{"compound": "GaSbBr6", "system": "2D slab, biaxial in-plane strain ε = +1.5%", "method": "HSE06@PBE", "electron affinity [eV]": 4.3}
{"compound": "Zr2SnPtSe8", "system": "sheet, on the lattice of Zr2SnPtS8", "method": "HSE06", "electron affinity [eV]": 4.9}
{"compound": "CdCl2", "system": "2D slab", "method": "r2SCAN", "electron affinity [eV]": 3.7}
{"compound": "Bi3ScSe3Te3", "system": "sheet", "method": "WC", "remark": "doubtful", "electron affinity [eV]": 5.1}
{"compound": "HfSnS2Se2", "system": "2D slab, ΔL/L0 = +2% along the in-plane direction orthogonal to a shortest lattice vector, other dimensions clamped", "method": "r2SCAN", "remark": "doubtful", "electron affinity [eV]": 6.2}
{"compound": "GeNBr", "system": "2D slab", "method": "PBEsol", "electron affinity [eV]": 5.1}
{"compound": "ordered HfS1.5Se0.5", "system": "2D slab, uniaxial strain εyy = +3%, y in-plane and ⊥ shortest lattice vector", "method": "r2SCAN", "electron affinity [eV]": 5.0}
{"compound": "SnSiSSe3", "system": "2D slab, biaxial in-plane strain ε = -1.2%", "method": "r2SCAN", "remark": "doubtful", "electron affinity [eV]": 5.5}
{"compound": "ordered As2S1.5Se1.5", "system": "2D slab, biaxial in-plane strain ε = +1%", "method": "PBE+D3", "remark": "doubtful", "electron affinity [eV]": 4.5}
{"compound": "ordered PbS0.5Se0.5", "system": "2D slab", "method": "LDA", "remark": "doubtful", "electron affinity [eV]": 3.4}
{"compound": "GeSb2Te4", "system": "2D slab", "method": "HSE06@PBE", "remark": "doubtful", "electron affinity [eV]": 4.7}
{"compound": "PbSe", "system": "2D slab", "method": "PBEsol", "electron affinity [eV]": 3.3}
{"compound": "WSeTe", "system": "sheet", "method": "PBE", "remark": "doubtful", "electron affinity [eV]": 3.1}
{"compound": "AlCl3", "system": "2D slab, biaxial in-plane strain ε = +3%", "method": "HSE06@PBE", "electron affinity [eV]": 2.4}
{"compound": "NbOBrI", "system": "2D slab, biaxial in-plane strain ε = -0.75%", "method": "PBE", "electron affinity [eV]": 4.6}
{"compound": "ZrTiSeS3O2", "system": "2D slab, biaxial in-plane strain ε = +4%", "method": "PBEsol", "remark": "doubtful", "electron affinity [eV]": 4.6}
{"compound": "MoTe2", "system": "2D slab, ΔL/L0 = +1.6% along the in-plane direction orthogonal to a shortest lattice vector, other dimensions clamped", "method": "LDA", "electron affinity [eV]": 4.0}
{"compound": "CdSnBr6", "system": "sheet", "method": "PBE", "electron affinity [eV]": 5.2}
{"compound": "MoWS2Te2", "system": "2D slab", "method": "PBE+rVV10L", "remark": "doubtful", "electron affinity [eV]": 3.2}
{"compound": "LaOBiS2", "system": "sheet, +1.6% biaxial strain in its plane", "method": "RPBE", "electron affinity [eV]": 4.3}
{"compound": "Bi3SbSe3Te3", "system": "sheet", "method": "LDA", "electron affinity [eV]": 5.2}
{"compound": "BiSb3Te6", "system": "2D slab", "method": "RPBE", "electron affinity [eV]": 4.4}
{"compound": "Sb2SeTe2", "system": "2D slab", "method": "r2SCAN", "electron affinity [eV]": 4.3}
{"compound": "InGaSSe", "system": "2D slab, biaxial in-plane strain ε = +0.75%", "method": "PBEsol", "electron affinity [eV]": 4.5}
{"compound": "Sc2PCl2I", "system": "2D slab", "method": "PBEsol", "electron affinity [eV]": 3.8}
{"compound": "ordered MoSe0.5S1.5", "system": "2D slab, uniaxial ε = -1.6% along the shortest lattice translation", "method": "HSE06@PBE", "electron affinity [eV]": 3.5}
{"compound": "ordered InTe0.5Se0.5", "system": "2D slab", "method": "r2SCAN", "remark": "doubtful", "electron affinity [eV]": 4.1}
{"compound": "In3Al2GaSe6", "system": "sheet, +1.5% biaxial strain in its plane", "method": "PBE0@PBE", "remark": "doubtful", "electron affinity [eV]": 3.8}
{"compound": "AsSbSTe2", "system": "sheet, +0.8% biaxial strain in its plane", "method": "LDA", "remark": "doubtful", "electron affinity [eV]": 5.2}
{"compound": "SnBi2Te4", "system": "2D slab", "method": "revPBE", "electron affinity [eV]": 4.2}
{"compound": "SnGeSeTe", "system": "2D slab", "method": "WC", "remark": "doubtful", "electron affinity [eV]": 4.2}
{"compound": "Ga3Se2S", "system": "2D slab", "method": "HSE06@PBE", "electron affinity [eV]": 3.7}